Q: What does AM05 give for MnMoTa8 (#2) (remark: doubtful: it includes the strain energy of another functional's geometry)?
A: The energy relative to the composition-weighted average of Ta4Mo and Ta4Mn in their I4/m forms is 6.282 meV atom⁻¹.